Calculated properties

Calculations on W substituting for Ir in Cr3Ir in Pm-3n (1 in 8) with DFT-r2SCAN yield an electronic DOS in a window of about ±0.4 eV centered on the Fermi energy of 1.232 states/eV per atom.